Simulation summary

Formula; Symmetry; System; Method; Remark; Surface energy [J m-2]
MgIn2SnAs4; I-42m; (102) surface; r2SCAN+rVV10; -; 0.7
La2NiTiO6; P21/c; (111) surface; r2SCAN+U; perhaps lowered by a distortion; 1.2
SrNi2Ge2; I4/mmm; (105) surface, nonmagnetic calculation; r2SCAN; perhaps lowered by a distortion; 1.0
HoZnIn5; P4/mmm; (112) surface; r2SCAN+rVV10; -; 0.7